Relaxed structures from a DFT study of C on N's site at the threading screw (c-type) dislocation in AlN (P63mc)

They can include metastable forms and reference structures, such as a clean host or a free molecule. Learned potentials proposed many of the starting structures, and made any amorphous part.

The defect in the dipole's cell (Al336CN335, charge -1), relaxed in r2SCAN:
672
Lattice="17.0646 -18.8737 2.4891 20.2065 18.8737 -2.4891 0 0 9.9566" pbc="T T T"
N 26.644 11.689 -1.424
N 17.37 11.678 -1.311
N 15.806 14.355 -1.29
N 20.454 11.698 -1.199
N 23.55 11.702 -1.237
N 18.894 14.413 -1.091
Al 14.231 9.886 -0.993
N 22 14.409 -1.049
Al 26.673 9.884 -0.883
Al 15.803 7.219 -0.808
Al 25.118 7.199 -0.76
Al 15.788 12.562 -0.798
N 20.428 17.114 -0.803
Al 17.351 9.888 -0.749
Al 23.56 9.896 -0.694
Al 25.117 12.583 -0.679
Al 17.351 4.502 -0.55
Al 18.901 7.192 -0.641
Al 22.006 7.201 -0.624
Al 20.451 9.895 -0.648
Al 18.892 12.595 -0.613
Al 22.003 12.591 -0.573
Al 20.455 4.501 -0.469
Al 23.564 4.523 -0.533
Al 17.312 15.298 -0.51
Al 20.438 15.286 -0.391
Al 18.909 1.81 -0.233
Al 22.019 1.814 -0.24
N 31.165 1.921 -0.17
N 4.91 4.508 -0.105
Al 23.489 -0.863 0.117
Al 1.782 0.888 0.08
Al 4.886 0.884 0.089
Al 35.924 0.886 0.112
N 7.977 4.611 0.107
Al 14.128 -0.923 0.202
Al 32.688 0.94 0.183
N 9.331 2.07 0.177
N 32.819 4.529 0.153
Al 7.933 0.928 0.255
N 9.597 7.2 0.424
Al 15.777 -3.58 0.495
Al 6.446 3.595 0.486
N 11.072 -4.496 0.598
Al 25.104 -3.561 0.558
Al 29.654 -1.047 0.591
N 11.158 4.495 0.602
N 29.675 4.516 0.63
N 11.157 9.881 0.585
C 27.765 -1.759 0.678
Al 11.062 1.497 0.676
N 29.737 -4.502 0.769
Al 12.672 -3.528 0.823
Al 31.289 3.539 0.824
Al 7.976 6.344 0.823
N 12.709 7.193 0.783
Al 9.443 3.766 0.893
N 28.181 7.207 0.861
N 14.263 9.878 0.91
Al 26.615 -6.328 0.955
N 12.875 1.954 1.046
N 26.631 9.887 1.016
N 7.978 -4.482 1.053
Al 28.103 -3.65 1.131
N 31.333 -1.883 1.1
N 14.283 4.546 1.109
N 26.584 4.529 1.084
N 15.819 7.199 1.093
N 25.068 7.209 1.134
N 17.366 9.886 1.15
N 15.823 12.572 1.098
Al 11.134 -6.284 1.173
N 9.56 -1.737 1.222
Al 11.117 6.295 1.187
N 23.537 9.906 1.205
N 25.092 12.602 1.223
Al 9.575 -8.99 1.305
Al 29.733 -6.296 1.327
N 4.898 -4.471 1.344
N 17.35 4.467 1.35
Al 29.774 6.281 1.251
N 18.903 7.177 1.259
N 21.991 7.189 1.278
Al 12.676 8.986 1.349
N 20.45 9.895 1.252
N 18.911 12.603 1.287
N 21.999 12.606 1.327
N 28.102 1.847 1.399
N 20.445 4.471 1.433
N 23.54 4.482 1.372
N 17.376 15.311 1.386
Al 8.017 -6.299 1.546
Al 9.566 -3.62 1.511
N 6.424 -1.772 1.528
N 25.058 1.781 1.537
Al 28.222 8.987 1.453
Al 14.244 11.664 1.514
N 20.458 15.306 1.508
N 34.341 -1.728 1.618
N 15.776 1.744 1.584
Al 12.705 3.673 1.569
Al 28.163 3.68 1.598
Al 14.238 6.336 1.592
Al 26.648 6.321 1.618
Al 15.794 8.995 1.642
Al 31.275 -3.603 1.668
N 3.339 -1.765 1.665
N 26.765 -0.991 1.723
N 18.89 1.764 1.669
N 21.997 1.763 1.664
Al 25.102 8.996 1.71
Al 26.653 11.656 1.659
Al 17.339 6.291 1.823
Al 18.899 8.984 1.809
Al 22.002 8.993 1.834
Al 17.352 11.676 1.767
Al 23.554 11.69 1.84
Al 15.811 14.361 1.765
Al 6.465 -3.607 1.914
Al 15.777 3.602 1.922
Al 20.449 6.29 1.913
Al 23.555 6.3 1.853
Al 20.449 11.688 1.877
N 17.319 -0.932 1.994
N 20.454 -0.925 1.984
N 23.608 -0.928 2.025
N 1.787 0.928 1.98
N 4.894 0.932 1.994
N 35.93 0.938 2.007
Al 25.121 3.617 1.952
Al 18.895 14.384 1.984
Al 22.001 14.383 2.028
Al 3.35 -3.596 2.073
N 14.108 -0.977 2.122
N 7.94 0.942 2.119
Al 26.619 0.89 2.083
N 32.703 1.022 2.115
Al 18.891 3.597 2.076
Al 22.003 3.598 2.078
Al 7.876 -0.885 2.227
Al 32.675 -0.888 2.241
Al 10.669 -0.72 2.204
Al 14.143 0.943 2.192
N 18.862 -14.374 2.323
N 18.889 -3.61 2.263
N 22.015 -3.609 2.283
Al 4.882 -0.909 2.334
Al 29.38 0.558 2.255
Al 17.327 0.908 2.339
Al 23.556 0.922 2.349
Al 20.448 17.075 2.272
N 15.737 -14.37 2.397
N 20.443 -6.29 2.449
N 15.764 -3.617 2.39
Al 1.778 -0.906 2.368
Al 35.913 -0.901 2.358
Al 20.447 0.91 2.366
N 10.969 0.996 2.435
N 6.468 3.62 2.392
N 17.314 -11.684 2.504
N 20.427 -11.676 2.487
N 18.879 -8.985 2.521
N 17.328 -6.296 2.492
N 25.158 -3.6 2.469
N 23.524 -11.645 2.619
N 15.77 -8.996 2.624
N 21.988 -8.971 2.568
N 23.565 -6.288 2.565
N 14.2 -11.667 2.668
N 14.215 -6.335 2.687
N 12.646 -3.679 2.728
Al 15.755 -1.768 2.73
Al 18.892 -1.78 2.666
Al 22.027 -1.778 2.679
Al 25.238 -1.756 2.746
Al 3.339 1.782 2.67
Al 34.363 1.78 2.74
N 31.29 3.738 2.724
N 8.021 6.322 2.723
N 25.107 -8.989 2.766
Al 6.426 1.784 2.777
N 9.549 3.692 2.752
Al 17.301 -15.295 2.857
Al 20.411 -15.295 2.851
N 12.643 -8.985 2.872
N 26.673 -6.305 2.857
Al 20.451 -4.471 2.919
Al 14.185 -15.294 2.995
Al 18.87 -12.597 3.026
N 11.069 -11.668 2.966
Al 17.341 -4.477 2.968
Al 23.57 -4.461 3.016
N 28.266 -3.645 3.039
Al 4.899 4.483 2.97
Al 15.765 -12.597 3.114
Al 21.966 -12.587 3.086
Al 17.334 -9.898 3.138
Al 20.43 -9.885 3.113
Al 18.89 -7.181 3.074
Al 21.99 -7.168 3.114
N 11.088 -6.296 3.074
Al 9.489 1.846 3.053
N 11.157 6.27 3.087
Al 23.518 -9.868 3.242
N 9.534 -8.98 3.203
Al 15.796 -7.203 3.19
N 29.793 -6.313 3.235
Al 14.25 -4.537 3.175
Al 7.971 4.518 3.237
Al 32.886 4.55 3.204
N 29.731 6.316 3.152
N 12.711 8.961 3.25
Al 12.663 -12.582 3.343
Al 14.23 -9.889 3.31
Al 25.086 -7.189 3.316
Al 12.733 -1.957 3.315
N 30.048 -0.947 3.344
Al 31.349 1.998 3.276
N 7.958 -6.324 3.446
Al 26.655 -4.505 3.385
N 9.426 -3.722 3.38
N 28.023 3.825 3.445
N 28.19 9.003 3.353
N 14.274 11.653 3.414
Al 26.634 -9.884 3.506
Al 12.682 -7.2 3.469
N 12.673 3.52 3.467
N 14.252 6.266 3.486
N 26.586 6.367 3.521
Al 9.563 7.184 3.494
N 15.814 8.965 3.541
Al 11.121 -9.895 3.605
Al 28.197 -7.2 3.645
N 31.369 -3.584 3.586
N 25.074 9.014 3.61
N 26.635 11.68 3.56
Al 11.105 -4.51 3.663
Al 28.688 -1.978 3.684
N 29.582 1.583 3.706
Al 11.073 4.489 3.699
Al 29.739 4.504 3.708
N 17.352 6.262 3.721
N 18.911 8.969 3.708
N 21.997 8.987 3.735
Al 11.124 9.872 3.665
N 17.38 11.663 3.663
N 23.547 11.708 3.741
N 15.864 14.342 3.651
Al 9.569 -7.205 3.829
N 6.429 -3.573 3.823
N 10.968 -1.376 3.799
N 15.791 3.559 3.813
N 20.447 6.27 3.812
N 23.533 6.282 3.755
N 20.46 11.691 3.778
Al 29.802 -4.559 3.884
N 25.076 3.57 3.861
Al 12.664 7.18 3.873
Al 28.215 7.206 3.927
N 18.919 14.393 3.887
N 22.01 14.409 3.93
N 3.341 -3.569 3.973
N 26.544 0.751 3.967
N 18.891 3.569 3.974
N 21.983 3.568 3.976
Al 14.233 9.867 3.992
N 7.905 -0.868 4.073
N 14.135 0.864 4.108
Al 27.903 2.077 4.12
Al 26.662 9.883 4.099
Al 7.968 -4.592 4.168
Al 9.289 -2.054 4.207
N 4.881 -0.875 4.234
N 32.914 -0.818 4.166
N 17.319 0.875 4.231
N 23.527 0.874 4.244
Al 14.203 4.482 4.162
Al 26.59 4.631 4.24
Al 15.781 7.182 4.171
Al 25.083 7.237 4.226
Al 17.348 9.872 4.228
Al 15.807 12.55 4.17
N 20.464 17.109 4.176
N 1.799 -0.875 4.268
N 35.983 -0.866 4.255
N 20.438 0.879 4.264
Al 12.475 1.766 4.272
Al 18.891 7.183 4.336
Al 20.448 9.889 4.33
Al 23.549 9.907 4.286
Al 25.116 12.588 4.3
Al 4.899 -4.499 4.422
Al 31.324 -1.755 4.395
Al 17.321 4.489 4.425
Al 23.542 4.499 4.444
Al 21.996 7.196 4.355
Al 18.9 12.58 4.367
Al 22.004 12.593 4.407
Al 20.441 4.495 4.509
Al 17.35 15.266 4.476
N 15.819 -1.823 4.625
N 18.91 -1.81 4.564
N 22.03 -1.815 4.573
N 3.38 1.812 4.57
Al 15.719 1.8 4.605
Al 25.111 1.773 4.646
N 34.473 1.847 4.631
Al 20.452 15.282 4.588
Al 3.343 -1.804 4.75
Al 6.429 -1.807 4.663
N 25.226 -1.812 4.696
Al 34.407 -1.794 4.671
N 6.516 1.808 4.679
Al 18.875 1.805 4.739
N 17.307 -15.256 4.756
N 20.421 -15.261 4.752
N 20.46 -4.495 4.821
Al 21.994 1.808 4.753
N 14.188 -15.239 4.891
N 18.877 -12.575 4.927
N 17.346 -4.503 4.868
N 23.587 -4.498 4.92
N 9.7 1.851 4.912
N 4.937 4.498 4.873
N 15.762 -12.566 5.014
N 21.985 -12.571 4.987
N 17.334 -9.891 5.038
N 20.441 -9.881 5.014
N 18.895 -7.19 4.975
N 22.007 -7.184 5.015
N 23.545 -9.878 5.141
N 15.797 -7.221 5.089
N 14.276 -4.61 5.071
N 12.922 -2.071 5.147
Al 17.363 -0.884 5.064
Al 20.466 -0.885 5.051
Al 23.593 -0.889 5.054
Al 1.815 0.888 5.059
Al 4.929 0.881 5.078
Al 35.996 0.893 5.08
N 31.587 2.075 5.101
N 8.056 4.51 5.128
N 32.912 4.628 5.1
Al 17.29 -17.09 5.161
N 12.654 -12.515 5.234
N 14.215 -9.866 5.209
N 25.115 -7.209 5.213
Al 14.317 -0.928 5.228
Al 8.125 0.921 5.184
Al 32.975 0.925 5.224
N 26.701 -4.542 5.269
Al 18.904 -3.577 5.341
Al 18.864 -14.396 5.4
N 26.667 -9.898 5.405
N 12.654 -7.197 5.372
Al 22.012 -3.577 5.362
Al 26.744 -0.923 5.37
N 9.61 7.184 5.392
Al 15.759 -14.393 5.475
N 11.092 -9.876 5.505
N 28.236 -7.221 5.543
Al 20.444 -6.275 5.526
Al 15.804 -3.595 5.456
Al 25.122 -3.598 5.547
N 28.375 -1.856 5.502
Al 29.852 1.419 5.525
Al 6.473 3.577 5.481
Al 17.329 -11.696 5.581
Al 20.423 -11.688 5.564
Al 18.886 -8.985 5.598
Al 21.98 -8.975 5.647
Al 17.349 -6.284 5.566
Al 23.547 -6.279 5.643
N 11.095 -4.495 5.563
Al 11.19 -1.499 5.65
N 11.18 4.493 5.593
N 29.728 4.512 5.601
N 11.155 9.866 5.563
Al 14.233 -11.669 5.743
Al 23.51 -11.674 5.705
Al 15.799 -9 5.704
N 9.54 -7.191 5.729
Al 25.081 -8.995 5.842
Al 14.274 -6.347 5.779
N 29.81 -4.548 5.772
Al 9.578 3.523 5.814
Al 8.015 6.287 5.794
N 12.706 7.18 5.769
N 28.186 7.216 5.829
Al 12.679 -8.993 5.95
Al 26.641 -6.318 5.927
Al 12.807 -3.769 5.857
Al 31.437 3.748 5.853
N 14.261 9.869 5.89
N 9.379 -1.955 6.019
N 27.99 1.934 5.959
N 14.272 4.48 6.045
N 26.644 9.908 5.999
Al 11.12 -11.678 6.051
Al 11.133 -6.298 6.138
N 7.967 -4.544 6.073
Al 28.203 -3.641 6.082
N 26.61 4.563 6.136
N 15.812 7.181 6.066
N 25.076 7.221 6.125
N 17.37 9.868 6.126
N 15.842 12.528 6.068
N 12.693 1.736 6.207
Al 11.114 6.275 6.177
Al 29.778 6.291 6.215
N 18.905 7.175 6.237
N 20.453 9.895 6.231
N 23.541 9.913 6.186
N 25.103 12.613 6.2
Al 9.575 -8.989 6.281
Al 29.75 -6.328 6.339
N 4.9 -4.463 6.322
N 31.404 -1.84 6.301
N 17.349 4.473 6.328
N 23.534 4.487 6.34
N 21.992 7.192 6.255
Al 12.675 8.976 6.329
N 18.914 12.596 6.268
N 22.003 12.609 6.307
N 20.448 4.473 6.41
Al 28.23 8.997 6.43
N 17.364 15.291 6.382
Al 8.012 -6.337 6.548
Al 9.545 -3.676 6.536
N 15.824 1.773 6.508
N 25.122 1.761 6.549
Al 12.684 3.616 6.501
Al 28.202 3.641 6.544
Al 14.233 6.294 6.546
Al 14.236 11.663 6.485
N 20.459 15.306 6.487
Al 31.347 -3.675 6.618
N 34.45 -1.781 6.573
N 6.477 -1.742 6.56
N 18.903 1.77 6.641
Al 26.664 6.348 6.626
Al 15.79 8.983 6.616
Al 26.676 11.69 6.637
N 3.364 -1.762 6.652
N 22.008 1.772 6.653
Al 25.11 9.012 6.693
Al 17.361 11.654 6.747
Al 17.34 6.292 6.8
Al 23.557 6.305 6.828
Al 18.903 8.979 6.788
Al 22.006 8.996 6.813
Al 23.563 11.699 6.819
Al 15.829 14.286 6.769
Al 6.473 -3.601 6.894
Al 29.896 -0.992 6.929
N 23.539 -0.936 6.947
Al 15.783 3.607 6.899
Al 25.111 3.622 6.899
Al 20.452 6.292 6.891
Al 20.454 11.688 6.857
N 17.354 -0.93 6.97
N 20.45 -0.923 6.953
N 1.821 0.929 6.96
N 4.941 0.934 6.974
N 35.994 0.934 6.986
Al 18.896 3.601 7.05
Al 18.897 14.382 6.965
Al 22.008 14.388 7.007
N 17.338 -17.053 7.06
Al 3.358 -3.593 7.057
N 14.311 -0.941 7.093
N 32.965 0.927 7.087
N 8.149 0.978 7.104
Al 22.007 3.604 7.061
N 18.895 -3.611 7.243
Al 8.107 -0.945 7.169
Al 32.907 -0.905 7.219
Al 11.575 0.721 7.181
N 30.002 0.767 7.198
Al 14.369 0.885 7.204
Al 26.782 1.056 7.212
N 18.882 -14.372 7.301
N 22.004 -3.614 7.265
Al 4.924 -0.906 7.318
N 26.639 -0.905 7.311
Al 35.965 -0.905 7.34
Al 17.362 0.911 7.311
Al 20.457 0.912 7.339
Al 23.58 0.909 7.301
Al 20.442 17.076 7.252
N 15.771 -14.355 7.376
N 20.443 -6.297 7.427
N 15.784 -3.62 7.363
N 25.109 -3.646 7.438
N 11.284 -0.996 7.408
Al 1.804 -0.904 7.35
N 6.49 3.618 7.377
N 17.327 -11.678 7.482
N 20.438 -11.682 7.466
N 18.884 -8.988 7.499
N 21.992 -8.988 7.547
N 17.335 -6.299 7.468
N 23.552 -6.308 7.544
N 23.546 -11.682 7.602
N 14.224 -11.635 7.644
N 15.779 -8.986 7.604
Al 18.901 -1.78 7.647
Al 3.369 1.783 7.646
N 25.103 -9.014 7.74
N 14.23 -6.321 7.68
N 12.701 -3.693 7.718
Al 21.992 -1.778 7.652
Al 25.029 -1.802 7.725
Al 6.499 1.767 7.713
N 9.606 3.678 7.719
N 31.32 3.668 7.697
N 8.034 6.332 7.685
Al 17.325 -15.291 7.836
Al 20.43 -15.296 7.829
N 26.649 -6.364 7.818
Al 15.821 -1.785 7.751
Al 34.438 1.781 7.762
N 12.648 -8.974 7.851
Al 17.349 -4.483 7.944
Al 20.445 -4.48 7.899
Al 31.339 1.764 7.929
Al 14.226 -15.277 7.963
Al 18.879 -12.597 8.006
N 11.087 -11.654 7.955
N 11.092 -6.27 8.04
Al 23.536 -4.489 8.008
N 28.164 -3.729 7.958
Al 12.761 -1.849 8.025
Al 4.912 4.478 7.952
Al 15.779 -12.586 8.09
Al 21.977 -12.599 8.068
Al 17.339 -9.895 8.119
Al 20.432 -9.892 8.093
Al 18.892 -7.186 8.053
Al 21.984 -7.185 8.095
N 11.161 6.293 8.079
N 29.737 6.277 8.116
Al 23.523 -9.896 8.22
N 9.539 -8.961 8.182
Al 15.805 -7.198 8.177
N 29.771 -6.323 8.232
Al 14.277 -4.521 8.203
Al 8 4.532 8.167
Al 32.885 4.492 8.217
N 12.711 8.977 8.228
Al 12.704 -12.531 8.335
Al 14.24 -9.87 8.292
Al 25.069 -7.222 8.294
Al 26.587 -4.583 8.337
Al 9.516 1.953 8.302
N 28.197 8.986 8.33
Al 12.685 -7.188 8.443
N 7.997 -6.265 8.443
N 9.576 -3.52 8.434
N 12.825 3.72 8.371
N 14.291 6.324 8.447
N 14.26 11.672 8.384
Al 26.632 -9.902 8.482
N 31.413 -3.779 8.487
Al 28.009 -1.988 8.516
N 28.22 3.489 8.457
N 26.649 6.29 8.515
Al 9.564 7.19 8.478
N 15.82 8.991 8.516
Al 11.124 -9.881 8.586
Al 28.182 -7.216 8.63
N 25.094 8.993 8.589
Al 11.121 9.876 8.642
Al 11.175 -4.493 8.661
N 29.741 -1.507 8.71
Al 11.145 4.505 8.659
Al 29.813 4.466 8.684
N 17.364 6.276 8.702
N 23.542 6.291 8.726
N 18.913 8.977 8.688
N 22 8.991 8.713
Al 9.585 -7.186 8.82
Al 29.737 -4.519 8.829
N 6.457 -3.558 8.785
N 11.284 1.373 8.781
N 15.822 3.574 8.809
N 25.078 3.615 8.789
N 20.456 6.276 8.791
Al 12.68 7.199 8.839
N 18.91 3.573 8.95
Al 28.239 7.187 8.919
N 3.354 -3.567 8.955
N 22.003 3.581 8.96
Al 8.045 -4.485 9.128
N 8.112 -0.864 9.084
N 32.875 -0.89 9.081
N 14.349 0.867 9.052
N 26.726 1.065 9.102
Al 31.453 -2.06 9.218
Al 9.768 -1.77 9.246
N 1.802 -0.877 9.25
N 4.928 -0.873 9.211
N 35.961 -0.875 9.241
N 17.373 0.877 9.211
N 20.46 0.882 9.238
N 23.575 0.887 9.201
Al 12.962 2.05 9.19
Al 26.702 4.489 9.158
Al 14.283 4.589 9.162
Al 4.925 -4.486 9.398
N 18.871 -1.807 9.549
N 3.343 1.812 9.545
Al 28.447 1.794 9.507
Al 6.527 -1.799 9.581
N 21.966 -1.805 9.558
N 24.971 -1.823 9.592
N 6.434 1.825 9.609
Al 15.822 1.808 9.644
Al 25.12 1.907 9.6
N 17.323 -15.255 9.738
N 20.436 -15.259 9.729
Al 3.366 -1.8 9.721
N 15.739 -1.808 9.653
Al 34.378 -1.789 9.673
N 34.347 1.809 9.666
N 17.318 -4.496 9.847
N 20.442 -4.495 9.8
Al 26.377 -0.647 9.804
N 14.211 -15.25 9.869
N 18.879 -12.572 9.906
N 23.565 -4.5 9.909
N 12.56 -1.855 9.882
N 15.765 -12.564 9.991
N 21.989 -12.576 9.968
N 17.326 -9.882 10.019
N 20.437 -9.881 9.994
N 18.883 -7.187 9.955
N 21.997 -7.186 9.995
Al 20.423 -0.877 10.04
Al 17.323 -17.089 10.145
N 23.54 -9.882 10.117
N 15.771 -7.194 10.075
N 14.197 -4.513 10.094
Al 17.319 -0.879 10.055
N 12.659 -12.552 10.232
N 14.209 -9.87 10.191
N 25.097 -7.227 10.193
N 26.635 -4.593 10.228
N 12.64 -7.191 10.342
Al 18.885 -3.576 10.32
Al 21.993 -3.574 10.341
Al 18.874 -14.393 10.379
N 26.663 -9.897 10.384
Al 15.767 -14.39 10.451
Al 20.425 -11.688 10.543
N 11.091 -9.884 10.483
N 28.216 -7.221 10.529
Al 17.336 -6.278 10.55
Al 20.436 -6.274 10.506
Al 17.328 -11.691 10.56
Al 18.882 -8.982 10.577
Al 21.977 -8.975 10.624
Al 23.54 -6.278 10.621
Al 14.231 -11.679 10.728
Al 23.516 -11.676 10.676
Al 15.786 -8.987 10.684
N 9.543 -7.187 10.716
Al 25.075 -9.001 10.822
Al 14.232 -6.295 10.752
Al 12.675 -8.988 10.928
Al 11.12 -11.692 11.024
N 17.288 -17.062 12.046
